Formula; Space group; Case; Functional; Remark; Result
hydroxylated m-ZrO2(-111) surface (4.5 bridging OH/nm²); -; reaction O-H* + Ru(PhEt)(Et-chd) → O-Ru(Et-chd)(PhEt·H)* (Ru(PhEt)(Et-chd) = (1-ethyl-1,4-cyclohexadiene)(ethylbenzene)ruthenium), 1.33 nm² cell; r2SCAN+rVV10; -; "Bader charge of the reacting O atom at the transition state -1.25 e; Bader charge of the reacting H atom at the transition state 0.36 e; Bader charge of the reacting Ru atom at the transition state 0.85 e; Bader charge of the reacting C atom at the transition state -0.24 e"
PtI* → Pt* + I* on the Si-terminated PtSi(011) surface (b < a < c setting); -; -; rev-vdW-DF2; this method puts whole depositions too far uphill; reaction energy (each species adsorbed separately) 0.16 eV
Cu; Fm-3m, cubic; free-standing 1.86 nm thick (111) film, 9 atomic layers, with 9 N atoms/nm² adsorbed in an ordered layer on the top face, 300 K, current along [10-1]; RPBE on rescaled r2SCAN geometries; not checked against measurements; "ballistic conductance per width 17.9 G₀/nm; ballistic conductance per cross-sectional area 0.725 ×10¹⁵ S/m²; ratio to the bulk's ballistic conductance per area 0.648; ratio to the bulk's conductivity (at the same constant relaxation time) 0.455; ratio to the clean film's ballistic conductance (along the same crystal direction) 0.642"
Sc_i in amorphous SiO2; -; charge +3, Fermi level at mid-gap, mean over cells' lowest sites; r2SCAN; "not checked against measurements; a learned potential made the glass"; "solution energy (against bulk Sc) 1.63 eV; solution energy (against a free Sc atom) -2.38 eV"
gas-phase TS for protolytic formation of RuOClF3 from RuOF4 and HCl with release of HF; -; singlet path; ωB97X-D3(BJ); -; "H-F distance (forming bond) 1.37 Å; H-F Mayer bond order (forming bond) 0.22"
oxygen vacancy in TiN(001)/a-Ta2O5/TiN(001) stack with oxygen content raised by 5.2 atoms per nm²; -; 4.4 Å from the electrode's outer plane at interface 1, in the amorphous Ta2O5, at a site bonded to 2 Ta, 8.6×10¹³ per cm²; LAK; "one site in one model; includes another atom's leaving its site"; number of Bader electrons that the electrode gains from the defect 0.84
gaseous BMe2(CH2tBu); -; name: dimethyl(neopentyl)borane; B2GP-PLYP-D3(BJ)//ωB97X-D3(BJ); -; "vertical ionization energy 9.98 eV; adiabatic ionization energy 9.03 eV"
one N atom replacing one O atom in amorphous In-Ga oxide (In:Ga atomic ratio 1:1); -; at an O site originally bonded to Ga at 1.84 Å, Ga at 1.86 Å, In at 2.08 Å; DD-PBE0; "a learned potential made the glass; not checked against measurements, and a related check on crystals missed; one site in one model"; "transition level below conduction band (+1/-1) 0.83 eV; transition level above valence band (+1/-1) 2.74 eV"
CH3C(CH2)NC on the (111) surface of nickel; -; -; optB88-vdW//rev-vdW-DF2; the same calculation in rev-vdW-DF2 missed its lab check; formation energy (against CH4(g), NH3(g) and H2(g)) 4.28 eV
bare W(110); -; "O atom (in CO; bonded to C, and to W of the surface) of reacted CO2 (split into CO (on W) and O (on W)), coverage 0.88 per nm²"; r2SCAN+rVV10; other products may be lower; "bond length O-C 1.26 Å; bond length O-W (to the surface) 2.18 Å; height above the adsorbate-free surface's top heavy atom 2.1 Å"
Hg; R-3m, rhombohedral; r2SCAN structure; r2SCAN; the lattice has imaginary phonons at 295 K in one or more functionals; mean Fermi velocity 14.4 ×10⁵ m/s
gaseous ZrCl2Br2; -; name: dibromodichlorozirconium; binary-encounter-Bethe (BEB) theory on Hartree-Fock orbitals with an ωB97M-V threshold; "not checked against measurements; Hartree-Fock's electronic state may differ from DFT's"; "electron-impact ionization rate coefficient (Maxwellian electrons, kT = 2 eV) 2.7e-16 m³/s; electron-impact ionization rate coefficient (Maxwellian electrons, kT = 3 eV) 2.8e-15 m³/s; electron-impact ionization rate coefficient (Maxwellian electrons, kT = 5 eV) 2.2e-14 m³/s; electron-impact ionization rate coefficient (Maxwellian electrons, kT = 10 eV) 1.2e-13 m³/s"
adsorbed Cl2 on bare Ti(0001); -; coverage 0.84 per nm², reacted: split into 2 × Cl (on Ti), 1 Cl-Cl bond opened; r2SCAN+rVV10; "the slab's magnetism is unchecked; the slab's magnetism is probably much exaggerated"; nonlocal dispersion term of the adsorption energy -0.27 eV
wurtzite Al0.75Sc0.25N with Gd on 8.33% of the cation sites; -; stress-free, one quasi-random Al32Sc12Gd4N48 cell; r2SCAN; "the same calculation in HSE06 missed its lab check; 4f levels left out"; computed band gap (counting any defect levels) 3.56 eV
the reaction cyclo[C(CH(CH3)2)CH2CH2C(CH3)CHCH]* → cyclo[C(CH(CH3)2)CHCH2C(CH3)CHCH]* + H* on Ru(10-11); -; -; RPBE//rev-vdW-DF2; -; "activation barrier from the adsorbed reactant 0.04 eV; energy of the transition state relative to the gas-phase reactant -0.43 eV"
rutile SnO2; P42/mnm; Fe on Sn's site, charge -1, spin 5/2, about D2h symmetry, nucleus: Fe with 6 O at 2.04 to 2.05 Å, part of the defect and with the most spin; PBEsol on HSE06 geometries; "transition-metal guests' couplings missed their lab check; the orbital term is left out, and may be large"; "isotropic ⁵⁷Fe hyperfine coupling a -16.4 MHz; axial ⁵⁷Fe hyperfine coupling b (A∥ = a + 2b) -0.28 MHz"